Computed values

| Crystal | Symmetry | Method | Result |
|---|---|---|---|
| tetragonal ReCsO4 | I41/amd | DFT-PBE | mean atomic volume 23.2 Å^3/atom |
| Mg2PBr | P-6m2 | DFT-PBEsol | K_0 47 GPa |